First-principles data

PBEsol ΔSCF on r²SCAN+rVV10 geometries run on pristine monoclinic HfO₂(001), Cl atom (bonded to Al, and to Hf of the surface) of intact adsorbed AlMe2Cl, coverage 0.95 per nm² (remark: its lab check passed, but had no case like this; the surface is metastable, as it has a lower form; a bond of the surface opens) finished: E_B(Cl 2p3/2) (adsorbate-free surface E_vac = 0, calibrated to one experimental line) = 204.98 eV